{"compound": "Mg+Sn co-substituted AlN in the zinc blende structure (cation site fractions: Mg 25%, Sn 25%)", "system": "fully relaxed Al24Mg12Sn12N48 supercell, one special quasi-random structure", "method": "r²SCAN+rVV10", "effective coordination number of N": 3.8, "average bond distance of N to its bonded neighbors [Å]": 1.969}
{"compound": "ZrO2 (Pca2₁)", "system": "(011) film, -2% biaxial strain, lowest-barrier unconstrained switching path found, 32 f.u.", "method": "GGA-PBEsol", "remark": "not checked against measurements; the path passes a structure below both polar states", "ΔE_sw (switching barrier) [meV per formula unit]": 19.5}
{"compound": "clean amorphous Al2O3 surface", "system": "recoil ejection of Al from the surface, T = 0 K, cell area A = 1.11 nm², outward recoil ⊥ surface, Al bound to 4 substrate O atoms, height −1.23 Å relative to the topmost atom", "method": "PBEsol on r²SCAN geometries", "remark": "not checked against measurements; a learned potential made the glass", "single-point removal energy of neutral Al with no geometry optimization [eV]": 15.28}
{"compound": "hydroxylated α-cristobalite SiO2(101) (4.9 OH/nm², single silanols)", "system": "etch step (*O)2SiF2 + HCl(g) + NH3(g) → (*O)SiClF2 + *OH + NH3(g) (HCl breaking the Si-O back bond, with NH3 as the proton's relay; once the site has reacted with 1 HF), periodic slab with a lateral area of 1.63 nm²", "method": "r²SCAN+rVV10", "remark": "this method missed its lab check on barriers; a better way to the gas may need less; a higher saddle may lie on the way; a proton is already shared or passed in the adsorbed state; the saddle covers only a later part of the step", "overall E_a (max. rise from any state to a later one, incl. desorption) [eV]": 2.15}